| Compound | Symmetry | Case | Theory | Remark | Valence band maximum below the vacuum level [eV] |
|---|---|---|---|---|---|
| rhombohedral CdSnS2 | R3m | 2D slab, 2-layer stack | PBE+D3 | doubtful | 4.8 |
| Bi4SeTe5 | P2/m | sheet, 2 layers | r²SCAN+D4 | - | 5.2 |